DFT results

Q: What does PW91 give for calcia (at a pressure of 0.5 GPa)?
A: The hole mass (harmonic mean over directions) is 0.869 m_e.

Q: What does AM05 give for spinel cadmium indate (remark: doubtful)?
A: The hole mass (harmonic mean over directions) is 3.464 m_e.

Q: What does DFT (r2SCAN) give for tetragonal LaYSc₂O₆ [P4/mmm]?
A: The hole mass (harmonic mean over directions) is 0.735 m_e.

Q: What does PBE+D3(BJ) give for trigonal Sn₃SSe₅ [P3m1] (uniaxial strain ε = -1.5% along [0001])?
A: The hole mass (harmonic mean over directions) is 0.482 m_e, the energy relative to the unstrained cell is 0.643 meV/atom and the uniaxial stress, positive in tension is -0.439 GPa.

Q: What does rev-vdW-DF2 give for tetragonal MgPb₂O₃ [P4mm]?
A: The hole mass (harmonic mean over directions) is 1.820 m_e.

Q: What does MS2 give for orthorhombic Cs₂Ca₂Cl₃Br₃ [Pmm2] (remark: doubtful)?
A: The hole mass (harmonic mean over directions) is 1.522 m_e.

Q: What does rev-vdW-DF2 give for orthorhombic ScB₂N₃ [Cmcm] (at a pressure of 4 GPa)?
A: The hole mass (harmonic mean over directions) is 0.930 m_e.

Q: What does DFT-PBE give for cubic barium titanium oxide (uniaxial strain ε = +1% along [001]) (remark: doubtful)?
A: The hole mass (harmonic mean over directions) is 1.190 m_e.

Q: What does SCAN give for orthorhombic ordered Ta₀.₂₅Nb₀.₇₅N [Pmm2] (uniaxial strain ε = +3% along [010]) (remark: doubtful)?
A: The hole mass (harmonic mean over directions) is 0.203 m_e.

Task: estimate the DFT-PBE result for rhombohedral Al₇PAs₆ [R3m].
Answer: hole mass (harmonic mean over directions) 0.256 m_e

Task: estimate the SCAN result for tetragonal BaSrHf₂O₆ [P4/mmm] ([110], [001] shear strain component = +2.4%) (remark: doubtful).
Answer: hole mass (harmonic mean over directions) 1.268 m_e

Task: estimate the DFT-PBEsol result for monoclinic Zn₂GeSiN₄ [Pc] ((010) biaxial strain, ε = -1.5%).
Answer: hole mass (harmonic mean over directions) 1.051 m_e, energy relative to the unstrained cell 6.319 meV/atom and mean in-plane stress, positive in tension -6.199 GPa